DFT results

LiOsF₆ (R3̄), (101̄0) surface, 4.6 Å film
functional: HISS
calculated band gap: 4.1 eV

KSbF₆ (Fm3̄m), (001) surface, 13.6 Å film
functional: PBEsol+D3(BJ)
calculated band gap: 4.7 eV

NaCrSe2 (R3m), (11-20) surface, 7.4 Å film
functional: DFT-HSE06
calculated band gap: 1.1 eV

tetragonal SrZrO₃ (I4/mcm)
functional: DFT-PBEsol
calculated band gap: 3.7 eV

Ti2Zn5Si (Pbam), (100) surface, 5.5 Å film
functional: DFT-HSE06
calculated band gap: 0.0 eV

Sr₂Ca₂Mg (I4/mmm)
functional: DFT-HSE06
calculated band gap: 0.0 eV

Ca₄Ag₃Bi (R3̄m)
functional: DFT-HSE06
calculated band gap: 0.0 eV

MgMnAu2 (Fm-3m), (110) surface, 6.8 Å film
functional: r²SCAN+rVV10
calculated band gap: 0.0 eV

ScHfSn, (100)-cut slab, about 8 Å thick ({110} on the underlying tetragonal axes), with Lu for the outermost Sc
functional: DFT-PBEsol
calculated band gap: 0.0 eV

La₂Sc₂Bi₂P (I4/mmm), (100) surface, 7.3 Å film
functional: DFT-HSE06
calculated band gap: 0.0 eV

VSn2 (P6222)
functional: DFT-HSE06
calculated band gap: 0.0 eV

AgAl₅ (P3̄m1), (101̄0) surface, 5.0 Å film
functional: r²SCAN+SOC
calculated band gap: 0.0 eV